{"formula": "P21/c HfO2", "case": "in-plane cell vectors of the polar phase's (111) plane scaled by -2% biaxial strain, own orientation of lowest energy", "xc": "r²SCAN+rVV10", "remark": "the monoclinic phase is strongly distorted", "mean Bader charge of Hf [e]": 2.73, "mean Bader charge of O [e]": -1.36}